| crystal | case | theory | remark | quadrupole coupling C_Q of ¹⁷O [MHz] |
|---|---|---|---|---|
| non-crystalline InGaZnO<sub>4</sub> | O atom (bonded to 2 Ga and 1 Zn; 3.10 Å from the defect) at interstitial H (charge -1; as a hydroxyl; nearest metals Ga at 2.5 Å, Ga at 2.7 Å, In at 2.8 Å, Ga at 3.2 Å and Zn at 3.2 Å) | LAK on r2SCAN geometries | such values missed their lab check; a learned potential made the glass; it may ionize in a larger cell; metals trap two of the electrons, and in HSE06 such forms are almost never as stable as charge +1; includes a lasting rearrangement of the glass | 4.40 |